{"formula": "elementary reaction cyclo[CH(SiI)CHCHCHCH]_ads → cyclo[CH(Si)CHCHCHCH]_ads + I_ads over Mo/Si-terminated tetragonal-phase MoSi2(110)", "xc": "RPBE//rev-vdW-DF2", "remark": "not checked against measurements", "ΔE_rxn (species adsorbed separately) [eV]": -0.18}
{"formula": "clean AlN(10-10) surface", "case": "reaction Ga(CH3)3(g) → Ga(CH3)2* + CH3* (dissociative adsorption; Ga(CH3)2 goes to the N atom and CH3 to the Al atom) at two top atoms that face each other across a trough (bare Al and bare N), 1.23 nm² surface cell", "xc": "r2SCAN+rVV10", "remark": "not checked against measurements", "E(product) − E(separated reactants) [eV]": -2.55}
{"formula": "TaCp(CO)4 adsorbed on N-terminated ε-TaN(10-11)", "xc": "detailed balance with unit sticking on r2SCAN+rVV10//rev-vdW-DF2", "remark": "the same calculation in rev-vdW-DF2 missed its lab check on binding energies", "desorption rate constant at 200 °C, log10(k/s⁻¹)": -27.1, "desorption rate constant at 300 °C, log10(k/s⁻¹)": -18.9, "desorption rate constant at 400 °C, log10(k/s⁻¹)": -13.1}
{"formula": "a-Ga-Zn-O (cation ratio Ga:Zn = 1:2)", "case": "nearest metal to an H on metal at an O vacancy holding one H (charge +1)", "xc": "LAK ΔSCF on r2SCAN geometries", "remark": "not checked against measurements; a learned potential made the glass; without the cell's charged background, about 0.2 eV higher per unit of positive charge; some sites include a lasting rearrangement of the glass", "Zn 2p XPS binding-energy shift from the element's average in the defect-free film (lowest of 5 sites occupied by Zn) [eV]": -0.04, "Zn 2p core-level binding energy shift relative to the Zn average in the defect-free film (maximum over 5 sites where the atom is Zn) [eV]": 0.49}
{"formula": "Mg-substituted polar orthorhombic HfO2 with Mg on 3.12% of cation sites and 1.56% of the O sites vacant to compensate it", "case": "εxx = εyy = +2% referred to the polar phase's (001) plane, this phase's own lowest-energy orientation, one SQS realization, Hf31MgO63", "xc": "r2SCAN+rVV10", "remark": "not checked against measurements", "minimum pseudocubic lattice parameter [Å]": 4.961, "second-longest pseudocubic lattice parameter [Å]": 5.116, "length of the longest pseudocubic cell edge [Å]": 5.327}
{"formula": "short-circuited CoSi2(001)/Hf0.5Zr0.5O2(001)/CoSi2(001) capacitor with a ferroelectric Pca2_1 film and Si-terminated electrodes", "case": "8 cation planes thick, ordered alloy, fluorite-type CoSi2 strained to fit the film, abrupt single-domain model, polarization counted from cubic fluorite, with 1/2 N added for each outermost cation at its top interface, polarized toward the top interface", "xc": "PBEsol on r2SCAN+rVV10 geometries", "remark": "the same calculation in HSE06 missed its lab check; the electrode is strained by up to 5.1%", "conduction-band offset from the electrode Fermi level (P away from the interface) [eV]": 1.21, "electron barrier height for polarization directed toward the interface [eV]": 0.81, "hole barrier height for polarization directed away from the interface [eV]": 2.81, "hole Schottky barrier height with polarization pointing toward the interface [eV]": 3.21}
{"formula": "the gas-phase oxidative addition RuCl2(CO)2 + H2O → RuH(OH)Cl2(CO)2", "xc": "PBE0-D3(BJ)//ωB97X-D3(BJ)", "remark": "the same calculation in ωB97M-V missed its lab check on activation energies", "enthalpic barrier at 298 K from infinitely separated reactants along the singlet reaction path [kJ mol⁻¹]": 128.1}
{"formula": "clean NiAl(110)", "case": "ordered monolayer of the carboxylic acid C3H6O2 (R-COOH → RCOO* + ½ H2, R = ethyl), 3.46 molecules per square nanometre, with 2 in the computational cell", "xc": "BEEF-vdW on rev-vdW-DF2 geometries", "remark": "not checked against measurements", "reaction energy per molecule relative to the uncoated surface and gas-phase molecules (negative = favorable) [eV]": -1.45, "WF of the uncoated surface [eV]": 4.91}